First-principles data

DFT (PBE) run on tetragonal KTlI₂ (P4/mmm), (1 1 0) facet, 12.2 Å slab finished: IP = 5.27 eV
DFT (PBEsol) run on monoclinic InAlN₂ (Cm), (0 1 0) facet, 5.0 Å slab finished: IP = 5.27 eV
DFT (PBEsol) run on InN (indium mononitride), (101̄0) surface slab, about 12 Å thick, with gallium in place of the outermost indium finished: IP = 5.46 eV
RPBE run on NaCl-type caesium fluoride, (1 1 0) facet, 8.5 Å slab finished: IP = 5.02 eV